With r²SCAN+rVV10//rev-vdW-DF2, we obtain for the reaction Ru(acac)3* + O* → Ru(CH3C(O)CHC(CH2)O)(acac)2* + OH* on Ru(0001) precovered with 5.0 O per nm² (1.59 nm² cell, acac: acetylacetonate) (remark: the same calculation in rev-vdW-DF2 missed its lab check on clean surfaces' barriers) an activation energy Ea (reference: reactants adsorbed separately) of 1.23 eV.
With r²SCAN+rVV10//rev-vdW-DF2, we obtain for the reaction Ti(N(CH3)2)3(Cp)* + H* → Ti(N(CH3)2)3* + CpH* on Si/Ti-terminated C54-TiSi2(131) (axes a < b < c) (remark: the same calculation in rev-vdW-DF2 missed its lab check; an adsorbate's ring lies on the surface, and has nearly left its metal; only an estimate, as no saddle converged) an activation energy Ea (reference: reactants adsorbed separately) of 0.35 eV.
Calculations on the reaction Al(CH3)2Cl* + ZrF4* → Al(CH3)2ClF* + ZrF3* on Al-terminated D023-ZrAl3(110) with optB88-vdW//rev-vdW-DF2 (remark: the same calculation in rev-vdW-DF2 missed its lab check; only an estimate, as no saddle converged; further bonds break past the saddle) yield an activation energy Ea (reference: reactants adsorbed separately) of 1.37 eV.
With optB88-vdW//rev-vdW-DF2, we obtain for the reaction Ir(CH2CHCHCH2)* + O* → Ir(CH2CHCHCH)* + OH* on Ir(100) (remark: the same calculation in rev-vdW-DF2 missed its lab check) an activation energy Ea (reference: reactants adsorbed separately) of 1.19 eV.
Calculations on the step Ti(CH3)Cl3* + H* → TiCl3* + CH4* on Al3Ti(110) with Al termination with r²SCAN+rVV10//rev-vdW-DF2 (remark: the same calculation in rev-vdW-DF2 missed its lab check; the barrier may be far too high, as the path may not begin at the reactant's lowest pose) yield an activation energy Ea (reference: reactants adsorbed separately) of 0.99 eV.
With r²SCAN+rVV10//rev-vdW-DF2, we obtain for the reaction Si2H6* + Br* → SiH3SiH2* + HBr* on Si-terminated tetragonal WSi2(112) precovered with 6.4 Br per nm² (1.24 nm² cell) (remark: the same calculation in rev-vdW-DF2 missed its lab check on clean surfaces' barriers; the surface itself rearranges; the layer rearranges into a higher form than its reference, and a lower one may exist; the layer has a lower arrangement that the search missed) an activation energy Ea (reference: reactants adsorbed separately) of 2.17 eV.
With r²SCAN+rVV10//rev-vdW-DF2, we obtain for the MoCl5* + H* → MoCl4* + HCl* step on the (110) facet of tetragonal-phase MoSi2 with Mo/Si termination (remark: the same calculation in rev-vdW-DF2 missed its lab check; the saddle is only one stage's, and another may be higher; DFT didn't follow the whole path) an activation energy Ea (reference: reactants adsorbed separately) of 2.03 eV.
With RPBE//rev-vdW-DF2, we obtain for the reaction Al(CH3)2Cl2* + NiCl* → Al(CH3)Cl2* + Ni(CH3)Cl* on Al-terminated Ni2Al3(10-11) (remark: the saddle is only one stage's, and another may be higher; DFT didn't follow the whole path) an activation energy Ea (reference: reactants adsorbed separately) of 0.43 eV.
Calculations on the reaction W(C6H6)* + O* → W(cyclo[CCHCHCHCHCH])* + OH* on W(110) with optB88-vdW//rev-vdW-DF2 (remark: the same calculation in rev-vdW-DF2 missed its lab check; an adsorbate's ring lies on the surface, and has nearly left its metal; the barrier may be far too high, as the path may not begin at the reactant's lowest pose) yield an activation energy Ea (reference: reactants adsorbed separately) of 1.89 eV.
With RPBE//rev-vdW-DF2, we obtain for the reaction iPr-dad* + O* → CH3CH(CH3)NCHCHNC(CH3)CH3* + OH* on Ni(111) (iPr-dad: 1,4-diisopropyl-1,4-diazabutadiene) an activation energy Ea (reference: reactants adsorbed separately) of 1.06 eV.
With r²SCAN+rVV10//rev-vdW-DF2, we obtain for Ni(CH2CHCH2)2* + H* → Ni(CH2CHCH2)* + CH3CHCH2* on Ni/Si-terminated NiSi(111) with 2.6 H/nm² precoverage (supercell area of 1.16 nm²) (remark: the same calculation in rev-vdW-DF2 missed its lab check on clean surfaces' barriers; the layer rearranges into a higher form than its reference, and a lower one may exist) an activation energy Ea (reference: reactants adsorbed separately) of 0.70 eV and a transition-state energy relative to that on the clean surface, both referenced to the gas phase of 0.35 eV.
Calculations on the reaction RhCl3* + Si* → RhCl2* + SiCl* on Rh(111) precovered with 9.9 Si per nm² (1.01 nm² cell) with optB88-vdW//rev-vdW-DF2 (remark: the same calculation in rev-vdW-DF2 missed its lab check on clean surfaces' barriers; a bond is so stretched that an adsorbate may be little more than its pieces; it may split as it lands) yield an activation energy Ea (reference: reactants adsorbed separately) of 0.56 eV.